Calculated properties

formula & symmetry & system & functional & remark & result \\
\hline
UBi₂O₆ & P-3m1 & +2% biaxial strain in the (0001) plane & DFT (PBEsol) & - & energy relative to the unstrained structure 8.080 meV per atom; average in-plane stress (tensile positive) 4.625 GPa \\
HZnOF & Pmn2₁ & - & RPA@r²SCAN & - & ΔE_f -1.81 eV/atom \\
ordered Ga₀.₇₅Al₀.₂₅P₀.₅Sb₀.₂₅As₀.₂₅ & P1 & at 1 GPa & r2SCAN meta-GGA & - & atomic volume 22.6 Å³ per atom \\
NpBr₃ & P6₃/m & - & HSE06 hybrid DFT & - & magnetic moment per atom 1.00 μB/atom \\
Fe7Pt & I4/mmm & - & r2SCAN meta-GGA & - & elastic modulus C13 160.4 GPa; elastic modulus C33 267.7 GPa; elastic modulus C44 106.0 GPa; maximum site-projected spin moment 2.962 μ_B; orbital magnetic moment μ_L of the most magnetic species 0.055 μ_B; Voigt-Reuss-Hill Poisson ratio ν_VRH 0.321 \\
ordered MgS₀.₂₅Se₀.₇₅ & Pmm2 & - & MACE-MPA-0 (machine-learned potential) & - & atomic volume 26.2 Å³ per atom \\
Hg₂ZnSe₃ & P-3m1 & - & DFT-LDA & - & electronic density of states near the Fermi level (within about 0.2 eV) 0.433 states/eV per atom \\
W₂RuPd₂Si₄ & P3m1 & - & DFT (PBEsol) & without LO-TO splitting & highest-frequency Γ mode without LO–TO splitting 343 cm⁻¹ \\
WAs₂ & C2/m & -1.2% biaxial strain in the (100) plane & PET-MAD-S 1.6 (machine-learned potential) & - & atomic volume 16.9 Å³ per atom \\
ordered AgSn₁.₅Ge₀.₅Te₃ & C2/m & - & PET-OMAD-S (machine-learned potential) & - & bulk modulus 51 GPa \\
Lu₃O & P6₃/mcm & - & DFT (PBEsol) & without LO-TO splitting & highest-frequency Γ mode without LO–TO splitting 470 cm⁻¹ \\
ordered Rb₀.₅K₀.₅HSO₃ & P1 & -3% uniaxial strain along [001] & DFT (PBEsol) & - & calculated E_g 4.75 eV \\